First-principles data

Q: What does DFT-r2SCAN give for ThMnSi (space group No. 129)?
A: The mean atomic volume is 20.8 Å³/atom.

Task: estimate the DFT-r2SCAN result for LiTi4CrBi2 (space group No. 140).
Answer: magnetic moment per atom 0.12 μB/atom

Task: estimate the DFT-PBE result for ScTiSi (space group No. 62).
Answer: E_f -0.64 eV atom⁻¹

Q: What does DFT-r2SCAN give for LiSc2NbO6 (space group R3)?
A: The theoretical density is 4.18 g/cm³, the energy above the lowest-energy combination of other phases is 32 meV atom⁻¹ and the cohesive energy is 6.61 eV atom⁻¹.